Simulation summary

Task: estimate the r²SCAN+rVV10 result for the reaction HfCl4 → HfCl3* + Cl* at a full inhibitor layer of diethyl disulfide (bound by Et2S2 → 2 C2H5S*; 2.7 per nm²) on bare copper(111) (1.48 nm² cell) (remark: an unconfirmed saddle; the inhibitors move aside, over an unknown barrier).
Answer: Bader charge of the reacting Cu atom at the transition state 0.01 e, Bader charge of the reacting Hf atom at the transition state 2.35 e and Bader charge of the reacting Cl atom at the transition state -0.58 e